We ran r²SCAN+SOC on intermetallic NbAuAl in I4mm and found that its average DOS within approximately ±0.4 eV of the Fermi level is 0.466 states/eV per atom.

We ran LDA on a neutral Si-on-Se antisite (Si_Se) (site 2 of 2) in Y4SiSe3 in I4/mmm (32-atom supercell) and found that its average DOS within approximately ±0.4 eV of the Fermi level is 0.299 states/eV per atom.

When Au replacing Cu (Au_Cu) (next to 7 La and 2 Ru) in intermetallic La4RuCu3 in Pmm2 (1 of 12 replaced) is calculated with r²SCAN+SOC, the average DOS within approximately ±0.4 eV of the Fermi level is 0.789 states/eV per atom.

We ran WC on Li replacing Cu (Li_Cu) (site 2 of 5) in intermetallic NiAg2Cu5 in R3m (Li doping level: 20%) and found that its average DOS within approximately ±0.4 eV of the Fermi level is 0.462 states/eV per atom, its spin polarisation near the Fermi level is -9.33 %, its total magnetic moment per cell is 0.131 μ_B and its maximum site-projected spin moment is 0.148 μ_B.

When intermetallic CaSr3Pd in Fmm2 is calculated with optB86b-vdW, the average DOS within approximately ±0.4 eV of the Fermi level is 0.716 states/eV per atom.

When a neutral Se vacancy in TaMoS3Se in P-3m1 (36-atom cell) is calculated with rVV10, the average DOS within approximately ±0.4 eV of the Fermi level is 0.317 states/eV per atom.

We ran PBEsol on Lu replacing W (Lu_W) in WAlO4 (tungsten aluminum oxide) in Cmmm (Lu doping level: 25%) and found that its average DOS within approximately ±0.4 eV of the Fermi level is 0.129 states/eV per atom.

When a neutral Pd vacancy (site 2 of 4) in YNb2Pd9 in P4/mmm (24-atom cell) is calculated with optB88-vdW, the average DOS within approximately ±0.4 eV of the Fermi level is 0.749 states/eV per atom.

We ran r2SCAN on V9S8 in P1 (remark: doubtful: the average over energy may be far from the value at the Fermi level itself, and can even change the other way) and found that its average DOS within approximately ±0.4 eV of the Fermi level is 0.579 states/eV per atom.

When Hf replacing Nb (Hf_Nb) (site 3 of 6) in Nb2AsP in Cm (Hf doping level: 16.7%) is calculated with optB88-vdW, the average DOS within approximately ±0.4 eV of the Fermi level is 0.521 states/eV per atom.

We ran LDA on the neutral B interstitial (B_i) in Sr4TaTi3O12 (strontium tantalum titanium oxide) in Im-3m (40-atom supercell) and found that its average DOS within approximately ±0.4 eV of the Fermi level is 0.227 states/eV per atom.

We ran BLYP on intermetallic NbIrCo2 in P4/mmm and found that its average DOS within approximately ±0.4 eV of the Fermi level is 0.910 states/eV per atom.

We ran PBEsol on Ga replacing Si (Ga_Si) (next to 4 Hf, 2 Si and 3 Zr) in HfZrSi2 (hafnium zirconium silicide) in Amm2 (1 of 12 replaced) and found that its average DOS within approximately ±0.4 eV of the Fermi level is 0.294 states/eV per atom.

We ran r²SCAN-L on Ag replacing Pd (Ag_Pd) in FeCoPd2P2 (iron cobalt palladium phosphide) in P-4m2 (1 of 8 replaced) and found that its average DOS within approximately ±0.4 eV of the Fermi level is 0.537 states/eV per atom.

We ran LDA on Ta2NbWS8 (tantalum niobium tungsten sulfide) in P-6m2 and found that its average DOS within approximately ±0.4 eV of the Fermi level is 0.506 states/eV per atom.

When Co substituting for Ni in Mo3Ni in Pm-3n (1 in 8) is calculated with r²SCAN+rVV10, the average DOS within approximately ±0.4 eV of the Fermi level is 1.077 states/eV per atom.